Calculated properties

We ran HSE06 ΔSCF on r2SCAN+rVV10 geometries on an N atom (bonded to 2 C and Zr; accepting an H bond from O; one of 4 alike) of intact adsorbed Zr(NEtMe)4 on hydroxylated α-Al2O3 (0001) facet with bridge-bonded OH at a surface concentration of 15.3/nm² (at a coverage of 0.73/nm²) (remark: not checked against measurements) and found that its N 1s binding energy shift relative to N bonded to 2 C and Zr in gas-phase TEMAZ is -0.79 eV. We ran PBEsol ΔSCF on r2SCAN geometries on F on O's site next to N on O's site in beta-Ga2O3 (C2/m) (charge 0, on the O site with 3 Ga at 1.84 to 1.94 Å and the O site with 4 Ga at 1.87 to 2.07 Å, atom: N with 4 Ga at 1.88 to 1.97 Å, part of the defect) (remark: such values missed their lab check) and found that its N 1s XPS chemical shift vs. N on the O site (q = -1) is 0.72 eV.